First-principles data

AgCuSrSi2 (I-4m2, #119) by r2SCAN => 3d-projected electron count per Cu site in the occupied bands 9.7, DOS-weighted average of E − EF over occupied Cu 3d states -3.10 eV, 4d-projected electron count per Ag site in the occupied bands 9.7, DOS-weighted average of E − EF over occupied Ag 4d states -5.58 eV, 3p-projected electron count per Si site in the occupied bands 3.5, DOS-weighted average of E − EF over occupied Si 3p states -2.84 eV
CuH2Se2O6 (P21/c, #14) by r²SCAN+U => magnitude of the H quadrupole coupling constant 0.195 MHz, highest nuclear quadrupole resonance frequency of hydrogen 0.154 MHz, Se-site Vzz -38.5 ×10²¹ V/m², asymmetry parameter η of the Se EFG tensor 0.38
Bi4Y2LaCa (P2/m, #10) by r²SCAN+rVV10 => unscreened plasma energy of the conduction electrons 2.70 eV, minimum unscreened ħω_p over polarizations 2.43 eV, energy of the lowest-lying plasmon 12.97 eV, solar absorptance of an opaque sample 61 %, luminous transmittance of a 10 nm thick film 45 %, spectral width of the hyperbolic regime 0.00 eV
GaInZnO4 (Cmcm, #63) by r²SCAN shifted to the HSE06 gap => index of refraction for a-polarized light (589 nm) 1.95, nb(589 nm) 1.99, refractive index nc at 589 nm 1.98
PdKRbSe2 (Imm2, #44) by HSE06 => computed Eg^dir 2.42 eV, computed band-gap energy (incl. SOC) 1.73 eV
Sn4Ni2Y3 (C2/m, #12) by r2SCAN => average volume of yttrium atoms by Bader partitioning 17.0 Å³, average volume of nickel atoms by Bader partitioning 16.2 Å³, average volume of tin atoms by Bader partitioning 30.0 Å³
Ca2Zn4InAl3 (P-4m2) by r2SCAN => magnitude of the In quadrupole coupling constant 72.6 MHz, highest nuclear quadrupole resonance frequency of indium 12.1 MHz
Mg2ZnN2 (I4/mmm) by r²SCAN shifted to the HSE06 gap => computed excess of the optical onset over the energy gap 0.47 eV, lowest photon energy with direct absorption coefficient α_dir ≥ 10 μm⁻¹ 3.00 eV, linear absorption coefficient (direct transitions, 589 nm) 2.1 per μm, ideal solar conversion efficiency of a 0.5 micron thick PV cell without phonon-assisted absorption 18.9 %
CuRbCsF4 (Cmcm, #63) by r²SCAN+U => Cs-site Vzz -0.53 ×10²¹ V/m², asymmetry parameter η of the Cs EFG tensor 0.64, magnitude of the Cs quadrupole coupling constant 0.044 MHz, highest nuclear quadrupole resonance frequency of cesium 0.009 MHz, Rb-site Vzz 0.94 ×10²¹ V/m², asymmetry parameter η of the Rb EFG tensor 0.08
Au2Ag3La3 (P-62m, #189) by r2SCAN => CIELAB lightness 78, redness (a*) 1, CIE b* 8, colour coordinate C* (CIELAB) 8
InMgBa (P4/nmm, #129) by r2SCAN => real part ε1 of the complex permittivity for 633 nm light 0.28, imaginary part of the dielectric function at 633 nm 17
IrGaInO6 (P-31c, #163) by r2SCAN => mean Bader charge on indium atoms 2.05 e, mean Bader charge on gallium atoms 2.02 e, mean Bader charge on iridium atoms 2.29 e, mean Bader charge on oxygen atoms -1.06 e
Sn2Ge4Te7 (R-3m, #166) by r²SCAN+rVV10 => unscreened plasma energy of the conduction electrons 2.30 eV, minimum unscreened ħω_p over polarizations 1.49 eV, energy of the lowest-lying plasmon 16.03 eV, solar absorptance of an opaque sample 43 %, luminous transmittance of a 10 nm thick film 9 %, spectral width of the hyperbolic regime 0.00 eV
Pt6Ni5Ta (Cmmm, #65) by r2SCAN => net spin moment 0.39 Bohr magnetons per atom
Y3S4 (I4/mmm, #139) by r2SCAN => PDOS(EF) of yttrium 4d orbitals per eV per atom of Y 0.46, PDOS(EF) of sulfur 3p orbitals per eV per atom of S 0.043
In4PtSc5 (P4/mmm, #123) by r2SCAN => C11 108 GPa, C12 62.6 GPa, C13 66.7 GPa, C33 99.8 GPa, C44 58.2 GPa, C66 50.1 GPa